Calculated properties

Crystal & Symmetry & Theory & Result \\
\hline
Tl$_2$TiF$_6$ & P$\bar{3}$m1 & r²SCAN & high-frequency dielectric constant 3.11; ionic dielectric constant 20.8; index of refraction (n) 1.76; birefringence Δn 0.050; sub-gap reflectivity R 0.076; electronic polarizability volume 14.3 Å³ per formula unit \\
BaYS$_2$F & P4/mmm & HSE & high-frequency dielectric constant 4.39; index of refraction (n) 2.09; birefringence Δn 0.231; sub-gap reflectivity R 0.125; electronic polarizability volume 15.5 Å³ per formula unit \\
CsFe(SO$_4$)$_2$ & P$\bar{3}$ & r2SCAN+U and HSE06 & high-frequency dielectric constant 2.73; ionic dielectric constant 4.98; index of refraction (n) 1.65; birefringence Δn 0.053; sub-gap reflectivity R 0.060; electronic polarizability volume 16.1 Å³ per formula unit \\
NiTi2O2(PO4)2 & P21/c & r2SCAN+U and HSE06 & high-frequency dielectric constant 3.62; ionic dielectric constant 7.49; index of refraction (n) 1.90; birefringence Δn 0.182; sub-gap reflectivity R 0.097; electronic polarizability volume 19.2 Å³ per formula unit \\